First-principles data

| Compound | Case | Theory | Remark | Lower limit of log10 of the uptake rate on H-terminated Si over that on SiO2 (150 °C) | Lower limit of log10 of the uptake rate on H-terminated Si over that on SiO2 (250 °C) | Lower limit of log10 of the uptake rate on H-terminated Si over that on SiO2 (350 °C) | Upper limit of log10 of the uptake rate on H-terminated Si over that on SiO2 (150 °C) | Upper limit of log10 of the uptake rate on H-terminated Si over that on SiO2 (250 °C) | Upper limit of log10 of the uptake rate on H-terminated Si over that on SiO2 (350 °C) |
|---|---|---|---|---|---|---|---|---|---|
| Si(100)-(2×1), with one H on each dimer atom versus amorphous SiO2 with 4.1 OH per nm² | initial uptake of trichloro(cyclopentadienyl)hafnium with no inhibitor, precursor at 10 Pa | transition-state theory on rev-vdW-DF2//r²SCAN+rVV10 (no better than guessing on published processes) | this method missed its lab check on sticking probabilities; first steps on ideal surfaces, not a film's selectivity; one patch of a glass that a learned potential made; the limits are for a further step that takes 1 s or no time; the slab has a lower form; this approach missed its lab check on selectivity; uptake on H-terminated Si may be too low; uptake on SiO2 may be too low | -22.0 | -17.6 | -14.7 | -12.5 | -9.9 | -8.2 |